DFT results

Task: estimate the LDA result for MgCdCo₄O₈ (F4̄3m, #216).
Answer: calculated band gap Eg 0.36 eV

Q: What does PBEsol give for NiFe (R-3m)?
A: The lattice constant a is 2.472 Å, the c is 12.21 Å, the ρ_calc is 8.832 g/cc and the nearest-neighbor distance averaged over all atoms is 2.472 Å.
In the lab, NiFe (tetrataenite, P4/mmm) shows a density of 8.28 g/cm³.

Q: What does GW (G0W0@PBE) give for SnSi₂Ge₃ (Imm2, #44)?
A: The calculated lowest direct bandgap is 1.016 eV.

Q: What does PBE give for HfZr₂CN₂ (C2, #5) (+3.6% [010] uniaxial strain, lateral dimensions fixed)?
A: The nearest-neighbor distance averaged over all atoms is 2.294 Å, the shortest bond length from N to its first coordination sphere is 2.276 Å and the longest N bond length in the first coordination shell is 2.419 Å.

Q: What does r2SCAN give for an atomically thin sheet of ScInNb₂S₄Se₄ (strained +4% along both in-plane axes)?
A: The calculated lowest direct bandgap is 0.508 eV.

Q: What does PBEsol give for SnGe₂Si₃N₈ (Pm, #6) (at a pressure of 10 GPa)?
A: The frequency of the lowest Γ-point optical mode (negative values denote imaginary frequencies) is 68.46 cm⁻¹, the ε∞ (isotropic average) is 5.062 and the direction-averaged n(0) is 2.250.

Task: estimate the MACE-MPA-0 (machine-learned potential) result for SiGe (P-6m2) (-0.5% biaxial strain in the (10-10) plane).
Answer: frequency of the lowest Γ-point optical mode (negative values denote imaginary frequencies) 92.48 cm⁻¹

Q: What does PBE give for ScNi₆Bi₂ (P3m1, #156)?
A: The lattice constant a is 4.987 Å and the c is 12.43 Å.

Q: What does MACE-MPA-0 (machine-learned potential) give for RuCoNi₂Si₈ (R3̄m, #166) (ε_biax = +2.4% in the (112̄0) plane)?
A: The strain energy per atom is 9.042 meV per atom and the mean in-plane stress (negative in compression) is 4.242 GPa.

Q: What does PW91 give for In₆PAs₂Sb₃ (Cm, #8) (ε_biax = +1% in the (100) plane)?
A: The density of states within about 0.4 eV of the Fermi energy is 0.442 states/eV per atom.

Task: estimate the PBE result for InGaP2 (P3m1).
Answer: volume per atom 23.6 Å³ per atom

Task: estimate the PET-OMat-S (machine-learned potential) result for Sn3SeTe2 (C2/m).
Answer: E_form -0.34 eV per atom